Computed values

## orthorhombic Sr₃Ni₂O₅ (space group Immm)
r2SCAN+DMFT at 600 K with no U on the anions, paramagnetic, from the conductivity under 0.5 eV results
plasma energy ħω_p from σ_1(ω) below 0.5 eV in dynamical mean-field theory: 1.12 eV

## tetragonal Fe₅Si₂B (space group I4/mcm)
r2SCAN+DMFT at 600 K with a fixed double counting, paramagnetic, from the conductivity under 0.5 eV results
plasma energy ħω_p from σ_1(ω) below 0.5 eV in dynamical mean-field theory: 3.99 eV

## orthorhombic Mn₅Co₆Si (space group Immm)
r2SCAN+DMFT at 600 K with a fixed double counting, paramagnetic, from the conductivity under 0.5 eV results
plasma energy ħω_p from σ_1(ω) below 0.5 eV in dynamical mean-field theory: 3.85 eV

## XA-type Co₂FeAl, double counting: fixed, bands: r2scan, kelvin: 600, wavelength: 5000
r2SCAN+DMFT at 600 K with a fixed double counting, paramagnetic, from the conductivity under 0.5 eV results
plasma energy ħω_p from σ_1(ω) below 0.5 eV in dynamical mean-field theory: 3.71 eV